DFT results

At the r²SCAN level, Sm2HfN3 [P21/m] shows a ΔEf of -1.84 eV/atom.

According to r2SCAN+rVV10, CuMgN5Si3 [Cc] has a ΔEf of -1.05 eV/atom.